Compound	Space group	System	Theory	Remark	Result
gallium arsenide (GaAs)	F-43m, no. 216	in shear on (110) along [1-10], other stresses relaxed	PBEsol	the same calculation in r2SCAN missed its lab check; another distortion may set in much earlier	theoretical strength in shear τth (first local maximum of the Cauchy stress) 5.66 GPa
silicon carbide (SiC)	P63mc, no. 186	4H polytype, in shear on (10-10) along [-12-10], other stresses relaxed	PBEsol	the same calculation in r2SCAN missed its lab check	theoretical strength in shear τth (first local maximum of the Cauchy stress) 32.8 GPa
RuAl	Pm-3m	in shear on (123) along [-1-11], other stresses relaxed	PBEsol	the same calculation in r2SCAN missed its lab check; in r2SCAN an instability sets in before the peak	theoretical strength in shear τth (first local maximum of the Cauchy stress) 16.4 GPa
silicon nitride (Si3N4)	P63/m, no. 176	β-Si3N4-type structure, in shear on (01-10) along [0001], other stresses relaxed	HSE06 on r2SCAN geometries	the same calculation in r2SCAN missed its lab check	estimated ideal shear strength (ISS) at the peak strain from r2SCAN 21.2 GPa
aluminum nitride (AlN)	P63mc, no. 186	ordered alloy formed by replacing 1 out of every 8 Al atoms with Sn, wurtzite structure, neutral Al7SnN8 cell of symmetry P3m1, in shear on (10-10) along [-12-10], other stresses relaxed	PBEsol	not checked against measurements; earlier instabilities weren't tested	theoretical strength in shear τth (first local maximum of the Cauchy stress) 15.2 GPa; engineering shear strain at peak shear stress 24.5 %; change in ideal shear strength relative to the pure host -9.6 %
lanthanum oxide (La2O3)	P-3m1, no. 164	A-type structure, in shear on (0001) along [-12-10], other stresses relaxed	HSE06 on r2SCAN geometries	the same calculation in r2SCAN missed its lab check; another distortion may set in much earlier; the structure may change to another form before the highest stress; the functionals may not fail in the same way; the indices depend on the axes' setting, which may be turned 180° about c from the usual one	estimated ideal shear strength (ISS) at the peak strain from r2SCAN 5.70 GPa
silicon (Si)	Fd-3m, no. 227	ordered alloy formed by replacing 1 out of every 16 Si atoms with Sb, neutral Si15Sb cell of symmetry F-43m, in shear on (111) along [11-2], other stresses relaxed	HSE06 on r2SCAN geometries	not checked against measurements; another distortion may set in much earlier; earlier instabilities weren't tested	estimated ideal shear strength (ISS) at the peak strain from r2SCAN 8.02 GPa
LiNbO3	R3c	LiNbO3-type structure, in shear on (11-20) along [1-100], other stresses relaxed	r2SCAN	this method missed its lab check	theoretical strength in shear τth (first local maximum of the Cauchy stress) 9.11 GPa; theoretical shear strength normalised by the shear modulus 0.128
aluminum (Al)	Fm-3m, no. 225	under a constant hydrostatic tension of 2 GPa, in shear on (111) along [11-2], other stresses relaxed, stress and strain counted from the hydrostatic state	r2SCAN	not checked against measurements; in r2SCAN an instability sets in before the peak	theoretical strength in shear τth (first local maximum of the Cauchy stress) 3.81 GPa; engineering shear strain at peak shear stress 19.2 %
niobium (Nb)	Im-3m, no. 229	in shear on (001) along [100], other stresses relaxed	PBEsol	the same calculation in r2SCAN missed its lab check; the crystal gives way abruptly	theoretical strength in shear τth (first local maximum of the Cauchy stress) 14.3 GPa
SiO2	P3121	α-quartz structure, in shear on (10-11) along [-12-10], other stresses relaxed	HSE06 on r2SCAN geometries	the same calculation in r2SCAN missed its lab check; the functionals may not fail in the same way; the indices depend on the axes' setting, which may be turned 180° about c from the usual one	estimated ideal shear strength (ISS) at the peak strain from r2SCAN 19.7 GPa
tantalum (Ta)	Im-3m, no. 229	in shear on (110) along [1-10], other stresses relaxed	RPBE	the same calculation in r2SCAN missed its lab check; the functionals may not fail in the same way	theoretical strength in shear τth (first local maximum of the Cauchy stress) 4.36 GPa
gallium nitride (GaN)	P63mc, no. 186	ordered alloy formed by replacing 1 out of every 8 Ga atoms with Cd, wurtzite structure, neutral Ga7CdN8 cell of symmetry P3m1, in shear on (10-10) along [-12-10], other stresses relaxed	RPBE	not checked against measurements; earlier instabilities weren't tested	theoretical strength in shear τth (first local maximum of the Cauchy stress) 14.3 GPa; engineering shear strain at peak shear stress 25.8 %; change in ideal shear strength relative to the pure host -22.9 %
titanium (Ti)	P63/mmc, no. 194	in shear on (0001) along [2-1-10], other stresses relaxed	RPBE	the same calculation in r2SCAN missed its lab check; in r2SCAN the structure is unstable, or nearly so, even before it's strained; sensitive to the electronic smearing; earlier instabilities weren't tested	theoretical strength in shear τth (first local maximum of the Cauchy stress) 5.40 GPa
indium phosphide (InP)	F-43m, no. 216	ordered alloy formed by replacing 1 out of every 8 In atoms with C, neutral In7CP8 cell of symmetry F-43m, in shear on (111) along [11-2], other stresses relaxed	r2SCAN	not checked against measurements; earlier instabilities weren't tested	theoretical strength in shear τth (first local maximum of the Cauchy stress) 2.75 GPa; engineering shear strain at peak shear stress 21 %
tungsten (W)	Im-3m, no. 229	under a constant hydrostatic pressure of 8 GPa, in shear on (112) along [-1-11], other stresses relaxed, stress and strain counted from the hydrostatic state	RPBE	not checked against measurements	theoretical strength in shear τth (first local maximum of the Cauchy stress) 18.0 GPa; engineering shear strain at peak shear stress 17.5 %
lithium tantalate (LiTaO3)	R3c, no. 161	LiNbO3-type structure, in shear on (01-12) along [0-111], other stresses relaxed	PBEsol	the same calculation in r2SCAN missed its lab check	theoretical strength in shear τth (first local maximum of the Cauchy stress) 13.3 GPa
copper (Cu)	Fm-3m, no. 225	under a constant hydrostatic tension of 2 GPa, in shear on (111) along [11-2], other stresses relaxed, stress and strain counted from the hydrostatic state	PBEsol	not checked against measurements	theoretical strength in shear τth (first local maximum of the Cauchy stress) 2.41 GPa; engineering shear strain at peak shear stress 14 %
Ir	Fm-3m	in shear on (110) along [1-10], other stresses relaxed	r2SCAN	this method missed its lab check; in r2SCAN an instability sets in before the peak	theoretical strength in shear τth (first local maximum of the Cauchy stress) 33.2 GPa; theoretical shear strength normalised by the shear modulus 0.173
carbon (C)	Fd-3m, no. 227	in shear on (001) along [110], other stresses relaxed	PBEsol	the same calculation in r2SCAN missed its lab check; in r2SCAN an instability sets in before the peak	theoretical strength in shear τth (first local maximum of the Cauchy stress) 96.2 GPa
molybdenum (Mo)	Im-3m, no. 229	under a constant hydrostatic pressure of 4 GPa, in shear on (112) along [-1-11], other stresses relaxed, stress and strain counted from the hydrostatic state	RPBE	not checked against measurements	theoretical strength in shear τth (first local maximum of the Cauchy stress) 15.5 GPa; engineering shear strain at peak shear stress 17.5 %
ruthenium (Ru)	P63/mmc, no. 194	under a constant hydrostatic tension of 2 GPa, in shear on (0001) along [1-100], other stresses relaxed, stress and strain counted from the hydrostatic state	r2SCAN	not checked against measurements	theoretical strength in shear τth (first local maximum of the Cauchy stress) 17.4 GPa; engineering shear strain at peak shear stress 12.2 %
iron (Fe)	Im-3m, no. 229	in shear on (110) along [1-10], other stresses relaxed	PBEsol	this method missed its lab check; functionals differ widely for this metal	theoretical strength in shear τth (first local maximum of the Cauchy stress) 11.0 GPa; theoretical shear strength normalised by the shear modulus 0.141
nickel (Ni)	Fm-3m, no. 225	in shear on (001) along [100], other stresses relaxed	RPBE	the same calculation in PBEsol missed its lab check	theoretical strength in shear τth (first local maximum of the Cauchy stress) 9.73 GPa